Simulation summary

With MACE-MPA-0 (machine-learned potential), we obtain for orthorhombic B3 In1 P2 Sb2 (Cmm2, No. 35) (remark: doubtful: it relaxed to a cell whose proportions differ from the given one's by over 8%; without LO-TO splitting) a highest zone-center phonon of 457 cm-1.
Calculations on MnGaAl3 (Imma) (+1.5% biaxial strain in the (001) plane) with PBEsol yield a density of states within about 0.2 eV of the Fermi level of 0.422 states/eV per atom, a spin polarisation near the Fermi level of -0.33 %, a largest spin moment on one atom of 0.732 μB, an energy relative to the unstrained cell of 5.141 meV/atom and a mean in-plane stress, positive in tension of 3.588 GPa.
With r2SCAN, we obtain for NiCd6 (R-3m) a density of states within about 0.2 eV of the Fermi level of 0.256 states/eV per atom.
Calculations on monoclinic Al4 As2 Ga1 In1 Sb4 (Cm, No. 8) with revM11 yield a computed band gap of 5.17 eV.
With PBEsol, we obtain for tetragonal Cs2 F4 I2 Sn1 (I4/mmm, No. 139) a computed band gap of 2.70 eV.
Calculations on orthorhombic S3 Sn1 Sr1 (Cmcm, No. 63) with r²SCAN+SOC yield an electron effective mass of 0.18 m_e.
With MACE-MPA-0 (machine-learned potential), we obtain for orthorhombic Al2 La1 Lu1 O6 (Imm2, No. 44) a volume of 10.7 Å³/atom.
With HSE06, we obtain for Ga3Al2N3P2 (Cm) a computed smallest direct gap of 1.090 eV.
With LDA, we obtain for tetragonal Fe1 Ga1 Pd2 (P4/mmm, No. 123) a magnetic moment of 0.76 μB/atom.
Calculations on monoclinic N2 S1 Te2 Y4 (C2/m, No. 12) (uniaxially strained by +0.8% along [001]) with r2SCAN yield a volume of 24.4 Å³/atom.
Calculations on tetragonal Mo1 Si1 Zr1 (I4/mmm, No. 139) with PET-OMat-S (machine-learned potential) yield a shear modulus (Hill average) of 70.33 GPa, a Young's modulus (Hill average) of 185.7 GPa, an elastic constant C11 of 227.1 GPa, an elastic constant C12 of 189.0 GPa, an elastic constant C13 of 97.58 GPa and an elastic constant C33 of 324.1 GPa.
Calculations on monoclinic Cu1 Ni3 Pd2 Sn2 (Pm, No. 6) with vdW-DF-cx (remark: doubtful: it includes the strain energy of another functional's geometry) yield a formation energy of -0.28 eV/atom.
Calculations on tetragonal Ni1 Pd1 Pt5 Si2 (I-4m2, No. 119) (+1% (001) biaxial strain) with r2SCAN yield a volume of 15.9 Å³/atom.
Calculations on tetragonal Co4 Ga3 Mo1 (P4/mmm, No. 123) with PBEsol yield a computed band gap of 0.00 eV.
Calculations on tetragonal Ga6 In1 P7 (I-4m2, No. 119) ((110) in-plane biaxial strain of +2%, no out-of-plane cell relaxation) with HSE06 yield a computed band gap of 2.06 eV.
Calculations on monoclinic Br4 Cs2 F2 Ti1 (C2/m, No. 12) with PBEsol yield an onset of strong absorption (10 per μm) of 1.942 eV, a reflectance at 589 nm of 16.39 %, a refractive index at 589 nm of 2.009, an extinction coefficient at 589 nm of 0.746, a refractive index at 193 nm of 1.772 and an extinction coefficient at 193 nm of 0.415.